First-principles data

C-doped GaAs (F-43m, 6.25% of Ga sites substituted, 1.4×10²¹ cm⁻³) (periodic array of neutral dopants, at the undoped r2SCAN lattice, no spin-orbit coupling) was studied in HSE06 on r2SCAN geometries (remark: not checked against measurements; its carriers are neither clearly free nor bound; the conduction band edge is ill-defined), where its majority-spin energy shift due to doping of the lowest-lying state of the split conduction band bottom equals -0.916 eV, its spectral weight of the lowest sublevel of the split conduction band edge (majority spin) equals 55 %, its dopant-induced energy shift of the second-lowest level arising from conduction-band-edge splitting in the majority-spin channel equals 0.716 eV and its spectral weight of the second-lowest level into which the conduction band edge splits (majority spin) equals 37 %.

InP (F-43m) with Si on 3.12% of the In sites (6.1×10²⁰ cm⁻³) (periodic array of neutral dopants, at the undoped r2SCAN+rVV10 lattice, no spin-orbit coupling) was studied in LAK on r2SCAN geometries (remark: not checked against measurements), where its doping-induced shift of the lowest level of the split conduction band edge equals -0.152 eV, its spectral weight of the lowest CBM-derived level equals 87 %, its shift of the second-lowest split CBM level upon doping equals 0.441 eV and its spectral weight of the second-lowest level of the split conduction band edge equals 11 %.

ZnO (hexagonal, P63mc) with 2.78% Ta occupancy on the Zn site (1.2×10²¹ cm⁻³) (periodic array of neutral dopants, at the undoped r2SCAN lattice, site symmetry 3m, no spin-orbit coupling) was studied in r2SCAN meta-GGA (remark: not checked against measurements; its carriers are neither clearly free nor bound; the conduction band edge is ill-defined), where its doping-induced shift of the lowest level of the split conduction band edge equals -0.508 eV, its spectral weight of the lowest CBM-derived level equals 56 %, its shift of the second-lowest split CBM level upon doping equals 0.910 eV and its spectral weight of the second-lowest level of the split conduction band edge equals 37 %.

Within r2SCAN meta-GGA, GaAs:O (F-43m, N_O = 3.4×10²⁰ cm⁻³, 1.56% of As sites) (periodic array of neutral dopants, at the undoped r2SCAN lattice, no spin-orbit coupling) (remark: not checked against measurements; the conduction band edge is ill-defined) is found to have a doping-induced shift of the lowest level of the split conduction band edge of -0.798 eV, a spectral weight of the lowest CBM-derived level of 29 %, a shift of the second-lowest split CBM level upon doping of 0.173 eV and a spectral weight of the second-lowest level of the split conduction band edge of 63 %.

Sn-doped 3C-SiC (F-43m, 7.6×10²⁰ cm⁻³, 1.56% of C sites substituted) (periodic array of neutral dopants, at the undoped r2SCAN lattice, no spin-orbit coupling) was studied in TASK on r2SCAN geometries (remark: not checked against measurements), where its doping-induced shift of the lowest level of the split conduction band edge equals -0.201 eV, its spectral weight of the lowest CBM-derived level equals 32 %, its shift of the second-lowest split CBM level upon doping equals 0.058 eV and its spectral weight of the second-lowest level of the split conduction band edge equals 65 %.

Within r2SCAN meta-GGA, P63mc 4H-SiC with 2.78% Al occupancy of the Si sublattice (1.3×10²¹ cm⁻³) (periodic array of neutral dopants, site beside 4 C (hexagonal), at the undoped r2SCAN lattice, site symmetry 3m, no spin-orbit coupling) (remark: not checked against measurements; another form is close in energy, and other methods may prefer it) is found to have a doping-induced shift of the lowest level of the split conduction band edge of 0.053 eV, a spectral weight of the lowest CBM-derived level of 91 %, a shift of the second-lowest split CBM level upon doping of 0.241 eV and a spectral weight of the second-lowest level of the split conduction band edge of 9 %.

Br-substituted 2H-WS2 (P63/mmc, 1% of S replaced, N_Br = 3.7×10²⁰ cm⁻³) (bulk layered crystal, periodic array of neutral dopants, at the undoped r2SCAN+rVV10 lattice, no spin-orbit coupling) was studied in LAK on r2SCAN+rVV10 geometries (remark: not checked against measurements; its carriers are neither clearly free nor bound; the conduction band edge is ill-defined), where its majority-spin energy shift due to doping of the lowest-lying state of the split conduction band bottom equals -0.140 eV, its spectral weight of the lowest sublevel of the split conduction band edge (majority spin) equals 50 %, its dopant-induced energy shift of the second-lowest level arising from conduction-band-edge splitting in the majority-spin channel equals 0.033 eV and its spectral weight of the second-lowest level into which the conduction band edge splits (majority spin) equals 41 %.

Within r2SCAN meta-GGA, InAs:Ge (F-43m, N_Ge = 5.6×10²⁰ cm⁻³, 3.12% of In sites) (periodic array of neutral dopants, at the undoped r2SCAN+rVV10 lattice, no spin-orbit coupling) (remark: not checked against measurements) is found to have a doping-induced shift of the lowest level of the split conduction band edge of -0.167 eV, a spectral weight of the lowest CBM-derived level of 90 %, a shift of the second-lowest split CBM level upon doping of 0.762 eV and a spectral weight of the second-lowest level of the split conduction band edge of 8 %.

ZnO (hexagonal, P63mc) with 2.78% Sb occupancy on the Zn site (1.2×10²¹ cm⁻³) (periodic array of neutral dopants, at the undoped r2SCAN lattice, site symmetry 3m, no spin-orbit coupling) was studied in r2SCAN meta-GGA (remark: not checked against measurements; another form is close in energy, and other methods may prefer it), where its doping-induced shift of the lowest level of the split conduction band edge equals -1.101 eV, its spectral weight of the lowest CBM-derived level equals 31 %, its shift of the second-lowest split CBM level upon doping equals 0.460 eV and its spectral weight of the second-lowest level of the split conduction band edge equals 64 %.

Within HSE06 on r2SCAN+rVV10 geometries, 2H-WS2:Ta (P63/mmc, 12.5% W-site substitution, [Ta] = 2.3×10²¹ cm⁻³) (bulk layered crystal, periodic array of neutral dopants, at the undoped r2SCAN+rVV10 lattice, no spin-orbit coupling) (remark: not checked against measurements) is found to have a doping-induced shift of the lowest level of the split conduction band edge of 0.089 eV, a spectral weight of the lowest CBM-derived level of 69 %, a shift of the second-lowest split CBM level upon doping of 0.180 eV and a spectral weight of the second-lowest level of the split conduction band edge of 23 %.

crystalline germanium (Fd-3m) with 2.0×10²⁰ cm⁻³ of tellurium impurities occupying 0.463% of the lattice sites (periodic array of neutral dopants, at the undoped r2SCAN lattice, no spin-orbit coupling, conduction band edge taken at L) was studied in TASK on r2SCAN geometries (remark: not checked against measurements; its carriers are neither clearly free nor bound), where its majority-spin energy shift due to doping of the lowest-lying state of the split conduction band bottom equals -0.264 eV, its spectral weight of the lowest sublevel of the split conduction band edge (majority spin) equals 17 %, its dopant-induced energy shift of the second-lowest level arising from conduction-band-edge splitting in the majority-spin channel equals -0.027 eV, its spectral weight of the second-lowest level into which the conduction band edge splits (majority spin) equals 74 %, its shift on doping of the third-lowest level into which the conduction band edge splits (majority spin) equals 0.330 eV and its spectral weight of the third-lowest level into which the conduction band edge splits (majority spin) equals 7 %.

N-doped 3C-SiC (F-43m) with 6.25% of the C sites substituted (3.0×10²¹ cm⁻³) (periodic array of neutral dopants, at the undoped r2SCAN lattice, no spin-orbit coupling) was studied in r2SCAN meta-GGA (remark: not checked against measurements), where its doping-induced shift of the lowest level of the split conduction band edge equals -0.319 eV, its spectral weight of the lowest CBM-derived level equals 32 %, its shift of the second-lowest split CBM level upon doping equals -0.008 eV and its spectral weight of the second-lowest level of the split conduction band edge equals 67 %.